Task: estimate the HSE06-D3//r²SCAN+rVV10 result for SiMe3Cl adsorbed on amorphous SiO2 with 2.1 OSiMe3 and 2.1 OH per nm² (coverage 0.69 per nm², intact) (remark: not checked against measurements; one small patch, and a learned potential made the glass).
Answer: adsorption energy (negative if bound) -0.60 eV

Task: estimate the optB88-vdW//rev-vdW-DF2 result for Ru(CO)4 adsorbed on Ru(0001) precovered with 3.9 H per nm² (1.02 nm² cell) (remark: the same calculation in rev-vdW-DF2 missed its lab check on clean surfaces; a ligand is bound by another atom than usual; an adsorbed state may be short-lived; the search may have missed a lower arrangement of the layer).
Answer: adsorption energy E_ads (negative = bound) -3.84 eV